First-principles data

[rigid-ion Morse (force field)] wurtzite magnesium oxide (P6₃mc, #186), (112̄0) facet, 5.0 Å thin film: surface formation energy = 1.28 J m⁻²; vs experiment: MgO (phase not stated): surface energy 1.2 J/m² (single crystal, effective cleavage initiation energy, approximate mean, precracked and tested at 77 K, double-cantilever beam cleavage)
[LDA (VWN)] MnFeO₂ (I4₁/amd, #141), (001) facet, 8.9 Å thin film (remark: doubtful: it includes the strain energy of another functional's geometry): surface formation energy = 0.90 J m⁻²
[PBE+D3(BJ)] InGaAlSb₃ (P3m1, #156), (112̄0) facet, 6.6 Å thin film: surface formation energy = 0.63 J m⁻²
[PET-MAD-S 1.6 (machine-learned potential)] Na3Ag2Cl5 (R-3m), (11-20) surface, 6.1 Å film: surface formation energy = 0.37 J m⁻²
[GGA-PBE] TaWGe2Si2 (C2/m), (100) surface, 8.2 Å film: surface formation energy = 1.66 J m⁻²
[GGA-PBEsol] CaNi2Si2 (I4/mmm), (100) surface, 5.9 Å film: surface formation energy = 1.56 J m⁻²
[non-SCC DFTB (tight binding)] stishovite (silica), (001) facet, 8.1 Å thin film (remark: doubtful: the cell isn't fully relaxed): surface formation energy = 2.24 J m⁻²; vs experiment: SiO2 (phase not stated): mean surface energy 0.287 J/m² (surface free energy in vacuo)
[GGA-PBEsol] ordered TiSi₀.₅Ge₁.₅ (P2/c, #13), (001) facet, 8.7 Å thin film: surface formation energy = 1.81 J m⁻²
[GGA-PBE] wurtzite zinc sulfide, (112̄0) facet, 5.8 Å thin film: surface formation energy = 0.40 J m⁻²
[MACE-MPA-0 (machine-learned potential)] zinc blende boron phosphide, (110) facet, 6.4 Å thin film: surface formation energy = 1.70 J m⁻²
[GGA-PBE] TiGe (P6₃/mmc, #194), (0001) facet, 12.7 Å thin film: surface formation energy = 1.22 J m⁻²
[EAM (force field)] fcc copper, (001) facet, 14.3 Å thin film: surface formation energy = 1.29 J m⁻²; vs experiment: Cu (Fm-3m): mean surface energy 1.725 J/m² (crystal-vapour)
[PET-MAD-S 1.6+D3(BJ) (machine-learned potential)] potassium iodide (Pm3̄m, #221), (110) facet, 15.4 Å thin film: surface formation energy = 0.24 J m⁻²; vs experiment: KI (Fm-3m): surface energy 0.139 J/m² ((001) face, extrapolated to 0 K, cleavage or contact angle)
[DFT-LDA] IrCo (R3̄m, #166), (112̄0) facet, 7.8 Å thin film: surface formation energy = 3.27 J m⁻²
[GGA-PBEsol] Ag₂GeS₃ (Cmc2₁, #36), (010) facet, 10.6 Å thin film (remark: doubtful: it includes the strain energy of another functional's geometry): surface formation energy = 0.29 J m⁻²
[LAK] β-gallium(III) selenide, (010) facet, 17.5 Å thin film (remark: doubtful: it includes the strain energy of another functional's geometry): surface formation energy = 0.40 J m⁻²
[PBE+U] TiGe₂O₆ (C2, #5), (001) facet, 17.6 Å thin film (remark: doubtful: it includes the strain energy of another functional's geometry): surface formation energy = 0.45 J m⁻²
[PW91] antifluorite potassium sulfide, (111) facet, 17.2 Å thin film (remark: doubtful: it includes the strain energy of another functional's geometry): surface formation energy = 0.17 J m⁻²
[rVV10] Li2HfO3 (C2/m), (100) surface, 9.3 Å film (remark: doubtful: it includes the strain energy of another functional's geometry): surface formation energy = 0.81 J m⁻²
[GGA-PBE] PbSiC₂ (P3m1, #156), (112̄0) facet, 6.8 Å thin film: surface formation energy = 1.00 J m⁻²
[GGA-PBE] GeSiO4 (P2/c), (001) surface, 4.7 Å film: surface formation energy = 0.55 J m⁻²
[GGA-PBE] ordered Hf₀.₅Zr₀.₅Si (Pmc2₁, #26), (010) facet, 10.6 Å thin film: surface formation energy = 2.26 J m⁻²
[MEAM (force field)] bcc Fe (Im-3m), (001) surface, 12.5 Å film: surface formation energy = 2.51 J m⁻²; vs experiment: Fe (Im-3m): mean surface energy 1.95 J/m²
[GGA-PBEsol] Nb₄C₃ (R3m, #160), (112̄0) facet, 6.2 Å thin film: surface formation energy = 3.45 J m⁻²
[GGA-PBE] MoCrO4 (Cmmm), (100) surface, 13.0 Å film (remark: not the ground state): surface formation energy = 0.92 J m⁻²
[GGA-PBEsol] NaInSe₂ (R3̄m, #166), (112̄0) facet, 4.0 Å thin film: surface formation energy = 0.25 J m⁻²
[GGA-PBE] zinc metasilicate (C2/m, #12), (100) facet, 11.8 Å thin film: surface formation energy = 1.58 J m⁻²
[DFT-LDA] HfSnO₄ (P2₁/c, #14), (001) facet, 5.3 Å thin film (remark: doubtful: it includes the strain energy of another functional's geometry): surface formation energy = 1.69 J m⁻²
[DFT-LDA] NbW₂Si₆ (C2/m, #12), (001) facet, 18.1 Å thin film (remark: doubtful: it includes the strain energy of another functional's geometry): surface formation energy = 3.00 J m⁻²
[r²SCAN] face-centered cubic silver, (111) facet, 4.7 Å thin film (remark: doubtful: it includes the strain energy of another functional's geometry): surface formation energy = 0.86 J m⁻²; vs experiment: Ag (Fm-3m): mean surface energy 1.14 J/m² (crystal-vapor)
[PET-MAD-S 1.6 (machine-learned potential)] WZ aluminum arsenide, (101̄0) facet, 10.5 Å thin film: surface formation energy = 0.75 J m⁻²
[GGA-PBE] Cu2TlSe2 (I4/mmm), (100) surface, 5.7 Å film (remark: doubtful: it includes the strain energy of another functional's geometry): surface formation energy = 0.28 J m⁻²